Simulation summary

## bare TiN(100), reaction MoOCl4 → MoOCl3* + Cl* at a full inhibitor layer of pyridine (bound by pyridine → C5H4N* + ½ H2; 4.5 per nm²), less one molecule per cell,, 1.78 nm² cell, gas at 10 Pa
transition-state theory on optB88-vdW//r2SCAN+rVV10 results
remark: not checked against measurements; no saddle was found; the products lie above the transition state; with estimated vibrations
log10 of the gross forward rate per site in s⁻¹ at 400 °C, not corrected for the reverse reaction: 4.1

## bare Mo(110), reaction Mo(CO)6 → Mo(CO)5* + CO* at a full inhibitor layer of C6H6 (bound by C6H6 → C6H5* + ½ H2; 2.6 per nm²), less one molecule per cell,, 1.54 nm² cell, gas at 10 Pa
transition-state theory on rev-vdW-DF2//r2SCAN+rVV10 results
remark: not checked against measurements; no saddle was found; the products lie above the transition state; with estimated vibrations
log10 of the gross forward rate per site in s⁻¹ at 250 °C, not corrected for the reverse reaction: 4.2

## amorphous SiO2 with 4.1 OH per 100 Å² of surface, reaction O-H* + Ta(NtBu)(NMe2)3 → O-Ta(NHtBu)(NMe2)3* (Ta(NtBu)(NMe2)3 = (tert-butylimido)tris(dimethylamido)tantalum), surface cell area 1.45 nm², p = 10 Pa
transition-state theory on ωB97M-V//r2SCAN+rVV10 results
remark: r2SCAN+rVV10 missed its lab check on sticking probabilities; no saddle was found; one patch of a glass that a learned potential made; the reference surface relaxed to a lower form; the slab has a lower form
log10 of the gross forward rate per site in s⁻¹ at 250 °C, not corrected for the reverse reaction: 4.1